Fe3Pt4Ni5 in Pmmm, +2.4% uniaxial strain along [001] by r2SCAN -> mean density of states in a window of roughly ±0.4 eV centred on EF 0.628 states/eV per atom, spin polarisation of the electronic states near the Fermi level -52.60 %, largest single-site spin moment (m_max) 3.355 μB
GeBi2Se2Te2, two-dimensional crystal, +2% in-plane uniaxial strain perpendicular to the shortest lattice vector, other dimensions fixed by PBE (remark: doubtful) -> vacuum work function 4.5 eV